Simulation summary

## TiIrSi2 (Pmn2_1)
PW91 results
density of states within about 0.2 eV of the Fermi level: 0.529 states/eV per atom

## Cd3HgTe4 (P-43m)
GGA-PBE results
remark: doubtful: it includes the strain energy of another functional's geometry
energy of mixing from HgTe and CdTe in the F-43m structure: 3.533 meV/atom

## LaNi2As2 (Cmme), substitutional Zn on the Ni site (ZnNi) (4-fold site), substitution level 1/12
AM05 results
density of states within about 0.4 eV of the Fermi level: 0.441 states/eV per atom

## Nb2W2S5Se3 (P3m1)
PBE+D3(BJ) results
remark: doubtful
density of states within about 0.4 eV of the Fermi level: 0.365 states/eV per atom